At the DFT-HSE06 level, extra H atom at an interstitial site near the amorphous Hf0.5Zr0.5O2/amorphous SiO2 interface (1.3 Å into the amorphous SiO2 from interface 1, bonded to 1 O at charge +1, bonded to 1 Si at charge -1) (remark: one site in one model; a metastable level; the H stays a proton, with its electrons on the stack's own atoms; its depth differs with its charge; this method missed its lab check) shows a transition level above valence band of amorphous Hf0.5Zr0.5O2 (0/-1) of 2.33 eV, a transition level below conduction band of amorphous Hf0.5Zr0.5O2 (0/-1) of 2.98 eV, a transition level above valence band of amorphous SiO2 (0/-1) of 3.10 eV and a transition level below conduction band of amorphous SiO2 (0/-1) of 4.37 eV.